Calculated properties

| Formula | Space group | Case | experimental value | Functional | Remark | Result |
|---|---|---|---|---|---|---|
| tetragonal CoPt2Ni | I4/mmm | - | - | PBEsol | - | bulk modulus K 253 GPa |
| tetragonal Pd9CuZn2 | P4/mmm | gallium-on-zinc substitution, substituted fraction x = 1/8 | - | r2SCAN-L | doubtful: it includes the strain energy of another functional's geometry | substitution energy -0.43 eV |
| SnO | P212121 | (010) surface, 8.2 Å film | SnO (P4/nmm): electron affinity 3.8 eV (printed film about 4 nm thick, UPS) | PBEsol | - | electron affinity 3.68 eV |
| tetragonal Ni3CuAl2 (101) surface | P4/mmm | t_film = 8.2 Å | - | LDA | - | D(E) averaged from about 0.2 eV below to about 0.2 eV above EF 0.538 states/eV per atom |
| monoclinic RuIr | Cm | gold-on-ruthenium substitution (site 5 of 5), substituted fraction x = 1/15 | - | r²SCAN | - | D(E) averaged from about 0.4 eV below to about 0.4 eV above EF 0.937 states/eV per atom |
| tetragonal W4Cr5 (100) surface | I4/mmm | t_film = 8.9 Å | - | HISS | - | D(E) averaged from about 0.2 eV below to about 0.2 eV above EF 0.471 states/eV per atom |
| monoclinic B2S2O9 | C2 | ultrathin sheet, thickness 1 layer | - | HSE06+D3 | - | mean nearest-neighbour (NN) spacing 1.434 Å; vertical height h between the lowest and highest atoms 7.157 Å; a-axis length 4.188 Å; b lattice parameter 7.748 Å |
| Ca2ZrPbO6 | R3 | - | - | PBEsol | - | effective mass of electrons 0.72 m_e |
| tetragonal Ir5In2Sn5 | I4mm | neutral indium antisite on the iridium site (9-fold site), 36 atoms per supercell, pure elements as reference | - | r²SCAN | - | ΔEf 2.31 eV |
| L12 TaCo3 | Pm-3m | Sr substituting for Ta, 1 in 8 | - | r²SCAN | - | D(E) averaged from about 0.4 eV below to about 0.4 eV above EF 0.961 states/eV per atom |
| tetragonal MgZn2SSe2 (100) surface | I-4m2 | t_film = 4.0 Å | - | HSE06 | - | surface energy 0.33 J/m² |
| fergusonite YNbO4 | C2/c | Si substituting for Nb, 1 in 4 | - | r²SCAN | - | a-axis length 7.129 Å; b lattice parameter 11.02 Å; unit-cell edge length c 5.047 Å; average of the 4 shortest interatomic distances from the doping site 1.659 Å; relative change in volume per atom -1.525 % |
| tetragonal Pt2NiGa | P4/mmm | - | - | LDA | - | D(E) averaged from about 0.4 eV below to about 0.4 eV above EF 0.855 states/eV per atom |
| monoclinic LiFeSi2O6 | C2/c | manganese-on-iron substitution, substituted fraction x = 1/4 | - | PBEsol | not the ground state | substitution energy -0.98 eV |
| tetragonal Sr2Ir4SnSb3 | P-4m2 | neutral antimony vacancy (4-fold site), 30-atom simulation cell | - | HSE12s | - | D(E) averaged from about 0.4 eV below to about 0.4 eV above EF 0.468 states/eV per atom |
| RbSnInCl6 | P312 | - | - | HSE06 | - | volume per atom 34.7 Å3/atom |
| tetragonal ordered MgIn0.75Ga0.25 (110) surface | P4/mmm | t_film = 9.1 Å | - | HSE06 | doubtful: it includes the strain energy of another functional's geometry | surface energy 0.64 J/m² |
| hexagonal CaCuAs (11-20) surface | P-6m2 | t_film = 8.1 Å | - | r²SCAN | - | mean nearest-neighbour (NN) spacing 2.507 Å; z_max − z_min of the slab's atomic positions 6.178 Å; separation of the closest pair of atoms 2.274 Å |
| orthorhombic Ru3CuAl4 | Pmmm | - | - | r2SCAN+SOC | - | D(E) averaged from about 0.4 eV below to about 0.4 eV above EF 0.279 states/eV per atom |
| La6SbBi5 | C2/m | (010) surface, 20.8 Å film | - | HSE12s | - | D(E) averaged from about 0.2 eV below to about 0.2 eV above EF 0.168 states/eV per atom |
| hexagonal Sc6MoAs2 (10-10) surface | P-62m | t_film = 18.8 Å | - | WC | doubtful: it includes the strain energy of another functional's geometry | surface energy 1.17 J/m² |
| cubic K3ReH6 (110) surface | Fm-3m | t_film = 9.0 Å | - | PBEsol+SOC | doubtful | workfunction 2.21 eV |
| tetragonal BaGe2P2 | P4_2mc | strontium-on-barium substitution (14-fold site), substituted fraction x = 1/8 | - | r²SCAN | - | a-axis length 7.648 Å; unit-cell edge length c 8.517 Å; average of the 14 shortest interatomic distances from the doping site 3.562 Å; relative change in volume per atom -0.583 % |
| rhombohedral Pt2AgSn4 | R-3m | antimony-on-tin substitution (4-fold site), substituted fraction x = 1/16 | - | r2SCAN+SOC | - | D(E) averaged from about 0.4 eV below to about 0.4 eV above EF 0.344 states/eV per atom |
| monoclinic In8Sn3 (110) surface | C2/m | t_film = 13.0 Å | - | PBEsol | doubtful | D(E) averaged from about 0.2 eV below to about 0.2 eV above EF 0.451 states/eV per atom |
| hexagonal Mg3BN3 | P6_3/mmc | tungsten-on-magnesium substitution (3-fold site), substituted fraction x = 1/24 | - | HSE06 | doubtful: the moment doesn't fit the electron count, so bands are partly filled on this k-mesh | theoretical maximum bandgap in the neighbourhood of the Fermi energy 1.466 eV; theoretical E_gap (HOMO-LUMO) 0.000 eV; net μ_spin per cell 1 μ_B; largest atomic spin magnetic moment 0.691 μ_B |
| Fe7Ir | P4/mmm | In substituting for Ir, 1 in 4 | - | r2SCAN+rVV10 | - | D(E) averaged from about 0.4 eV below to about 0.4 eV above EF 0.608 states/eV per atom; spin polarisation of the electronic states near the Fermi level -41.13 %; net μ_spin per cell 77.23 μ_B; largest atomic spin magnetic moment 2.903 μ_B |
| monoclinic La2CuSi2 | C2/m | gallium-on-silicon substitution (3-fold site), substituted fraction x = 1/12 | - | r2SCAN+SOC | doubtful: it includes the strain energy of another functional's geometry | substitution energy 0.41 eV |
| monoclinic ordered Hf0.375Zr0.375Ti0.25N | Cm | neutral nitrogen vacancy (next to 4 Hf, 1 Ti and 1 Zr), 48-atom simulation cell | - | PBEsol | - | D(E) averaged from about 0.4 eV below to about 0.4 eV above EF 0.372 states/eV per atom |
| HfVO4 | P21/c | - | - | HSE06 | - | magnetic moment per atom 0.17 μB per atom |
| hexagonal Rh5Pt | P-62m | - | - | HSE06 | - | D(E) averaged from about 0.4 eV below to about 0.4 eV above EF 1.383 states/eV per atom |
| rhombohedral RhPd3Te6 | R3 | bromine-on-tellurium substitution (site 2 of 2), substituted fraction x = 1/18 | - | WC | - | D(E) averaged from about 0.4 eV below to about 0.4 eV above EF 0.525 states/eV per atom |